| Crystal | Symmetry | System | Functional | Remark | Surface energy γ [J m⁻²] |
|---|---|---|---|---|---|
| Ag3Al5 intermetallic | Cm | (010) face, 7.3 Å film | BEEF-vdW | doubtful: it includes the strain energy of another functional's geometry | 1.0 |
| triiron silicide (Fe3Si) | P6_3/mmc | (0001) face, 6.1 Å film | hybrid DFT (HSE06) | doubtful: it includes the strain energy of another functional's geometry | 1.6 |
| Bi2SbTe | R-3m | (11-20) face, 9.2 Å film | DFT (r2SCAN) | doubtful: it includes the strain energy of another functional's geometry | 0.3 |
| WAlO4 (tungsten aluminum oxide) | C2/m | (110) face, 4.8 Å film | hybrid DFT (HSE06) | - | 1.4 |
| CN4Sc5 | I4/m | (001) face, 9.0 Å film | PET-OMAD-S (machine-learned potential) | - | 1.4 |
| TaRh2Al intermetallic | P4/mmm | (110) face, 6.1 Å film | DFT (PBEsol) | - | 2.6 |
| Cu2GeHgSe2Te2 | Fmm2 | (110) face, 6.0 Å film | hybrid DFT (HSE06) | doubtful: it includes the strain energy of another functional's geometry | 0.4 |
| Sr3In4Ge2 (strontium indium germanide) | C2/m | (010) face, 6.9 Å film | BEEF-vdW | doubtful: it includes the strain energy of another functional's geometry | 0.6 |